First-principles data

According to r2SCAN, ScNaInHg (P4/nmm) has a ΔHf of -0.31 eV atom⁻¹.